Task: estimate the DFT-PBEsol result for KCO2H (Cmcm, no. 63).
Answer: hole effective mass mh* harmonically averaged over directions 2.276 m_e and median of the optical transition energies 11.89 eV

Task: estimate the DFT-r2SCAN result for Hf4CN3 (Cmmm, no. 65).
Answer: computed band-gap energy 0.00 eV

Q: What does DFT-PBEsol give for SrAgTeBr (P4/nmm) (on the lattice of SrAgTeCl)?
A: The hole effective mass mh* harmonically averaged over directions is 0.427 m_e, the G_VRH is 15.94 GPa, the polycrystalline Young's modulus (Hill) is 43.19 GPa, the C11 is 85.45 GPa and the C12 is 43.80 GPa.

Task: estimate the DFT-HSE06 result for Cd3MgS2Te2 (Pmm2, no. 25).
Answer: computed direct band gap 1.772 eV

Task: estimate the PET-MAD-S 1.6 (machine-learned potential) result for WMoAuAl5 (Pmm2, no. 25).
Answer: enthalpy of formation -0.28 eV atom⁻¹

In the lab, LaFeO3 (orthorhombic perovskite, Pnma) shows a saturation moment per atom of 0.0088 μB (single crystal, in a saturating field, weak ferromagnetic moment of canted antiferromagnet, bulk).
Q: What does DFT-PBEsol give for LaFeO3 (R-3c, no. 167) (up-down-up-down spin configuration)?
A: The magnetic moment is 0.00 μ_B/atom.

Task: estimate the DFT-PBEsol result for Lu2Si2S7 (C2/m, no. 12).
Answer: Debye characteristic temperature from elastic data 292.3 K

Task: estimate the DFT-HSE06 result for CdAuF5 (P-1, no. 2) (constrained to the CaAuF5 lattice).
Answer: computed direct band gap 4.388 eV, G_VRH 10.44 GPa, polycrystalline Young's modulus (Hill) 25.51 GPa, Poisson's ratio (Hill) 0.222, longitudinal wave velocity of the polycrystalline aggregate 2.379 km/s and polycrystalline transverse sound velocity 1.423 km/s

Q: What does r2SCAN+D3(BJ) give for C8H12O4 (P-1, no. 2)?
A: The bulk modulus is 17 GPa.

Task: estimate the DFT-HSE06 result for K2Ga2As3 (P21/c) (+0.75% uniaxial strain along [100]).
Answer: computed direct band gap 1.798 eV, hole effective mass mh* harmonically averaged over directions 0.393 m_e, energy difference ΔE with respect to the unstrained lattice 0.311 meV atom⁻¹ and uniaxial stress σ (positive in tension) 0.499 GPa

As measured, unstrained CaC2 (I4/mmm) has a refractive index of 1.75.
Q: What does DFT-PBEsol give for CaC2 (I4/mmm, no. 139) ((110) biaxial strain, ε = -1.2%)?
A: The wavenumber of the lowest-lying optical phonon at the Brillouin zone centre (negative if imaginary) is 220.8 cm-1, the mean electronic dielectric constant ε∞ is 4.264 and the isotropically averaged refractive index n(λ → ∞) is 2.065.

Q: What does PET-OMat-S (machine-learned potential) give for Fe3PtNi4 (Pmmm, no. 47) (remark: without LO-TO splitting)?
A: The highest phonon wavenumber at q = 0 (without LO–TO splitting) is 279 cm-1.

Task: estimate the DFT (LDA) result for Li7Al (P-1, no. 2).
Answer: density of states N(E) averaged over approximately EF ± 0.2 eV 0.388 states/eV per atom, G_VRH 13.47 GPa, polycrystalline Young's modulus (Hill) 34.08 GPa, Poisson's ratio (Hill) 0.265, longitudinal wave velocity of the polycrystalline aggregate 6.763 km/s and polycrystalline transverse sound velocity 3.822 km/s

Q: What does BEEF-vdW give for IrPt4Ni3 (I4/mmm, no. 139)?
A: The average volume per atom is 14.0 Å3/atom.

Task: estimate the DFT (LDA) result for TaMnRh2 (P4/mmm, no. 123).
Answer: magnetic moment 0.95 μ_B/atom

Q: What does DFT-HSE06 give for CsKSe (P4/nmm)?
A: The absorption edge at α = 10 μm⁻¹ is 3.910 eV, the reflectance (589 nm) is 10.69 %, the RI at 589 nm is 1.971, the imaginary part of the refractive index at 589 nm is 0.000, the RI at 193 nm is 1.362 and the imaginary part of the refractive index at 193 nm is 1.162.

Task: estimate the DFT-r2SCAN result for AuBiOS (Cmme, no. 67).
Answer: reflectance (589 nm) 34.78 %, RI at 589 nm 3.699, imaginary part of the refractive index at 589 nm 0.777, RI at 193 nm 1.500 and imaginary part of the refractive index at 193 nm 2.199

Task: estimate the DFT-r2SCAN result for Rb2LiNiF6 (Fm-3m, no. 225).
Answer: density of states N(E) averaged over approximately EF ± 0.2 eV 0.431 states/eV per atom, spin polarisation in the vicinity of the Fermi level 100 % and maximum site-projected spin moment 0.981 μ_B

Task: estimate the DFT-PBEsol result for Rb2GeSe2O8 (R-3m, no. 166).
Answer: Debye characteristic temperature from elastic data 296.8 K

Task: estimate the r2SCAN+D3(BJ) result for C10H4N2S2 (P-1, no. 2).
Answer: computed direct band gap 2.229 eV

Q: What does GW (G₀W₀@HSE06) give for Al2SeSCl2 (Pm, no. 6) (uniaxially strained by +1.2% along [010])?
A: The absorption edge at α = 10 μm⁻¹ is 6.630 eV, the reflectance (589 nm) is 9.542 %, the RI at 589 nm is 1.894, the imaginary part of the refractive index at 589 nm is 0.000, the RI at 193 nm is 2.490 and the imaginary part of the refractive index at 193 nm is 0.057.

Q: What does MACE-MPA-0 (machine-learned potential) give for HfZr3O8 (C222, no. 21)?
A: The bulk modulus is 156 GPa.

Experiment gives LaCu5 (P6/mmm) a formation enthalpy of -75.7 kJ/mol (298 K).
Q: What does DFT-r2SCAN give for LaCu5 (F-43m, no. 216)?
A: The enthalpy of formation is -0.09 eV atom⁻¹.

Task: estimate the SevenNet-l3i5 (machine-learned potential) result for ScTi2FeO6 (R3, no. 146).
Answer: average volume per atom 11.0 Å3/atom

Q: What does DFT-PBEsol give for Y3Co4As4 (Immm)?
A: The density of states N(E) averaged over approximately EF ± 0.4 eV is 0.722 states/eV per atom, the G_VRH is 68.01 GPa, the polycrystalline Young's modulus (Hill) is 174.8 GPa, the Poisson's ratio (Hill) is 0.285, the longitudinal wave velocity of the polycrystalline aggregate is 5.522 km/s and the polycrystalline transverse sound velocity is 3.027 km/s.

Q: What does evGW0@r2SCAN give for C2Cl4N3P (Cmcm, no. 63) (external pressure of 1 GPa)?
A: The computed direct band gap is 6.486 eV.

Q: What does r2SCAN+D3(BJ) give for HfPt2Se6 (C2/m) (on the lattice of TiPt2Se6)?
A: The median of the optical transition energies is 2.747 eV.

Task: estimate the MN12-SX result for Mg2HfGeO6 (R3, no. 146) (ε = +3.6% along [0001], all other strain components zero).
Answer: computed band-gap energy 5.56 eV

Q: What does DFT-PBEsol give for MnGe3SSe3 (Cm, no. 8) (remark: not the ground state)?
A: The computed band-gap energy is 0.00 eV.

Task: estimate the DFT-r2SCAN result for Hf3InN2 (P6_3/mmc, no. 194) (external pressure of 16 GPa).
Answer: density of states N(E) averaged over approximately EF ± 0.4 eV 0.379 states/eV per atom

Q: What does DFT (LDA) give for C6H4F4Br2Bi2 (P-1, no. 2) (remark: doubtful)?
A: The me* is 1.32 m_e.

Q: What does WC give for Zr2Pt6B (Fm-3m, no. 225)?
A: The density of states N(E) averaged over approximately EF ± 0.2 eV is 1.117 states/eV per atom.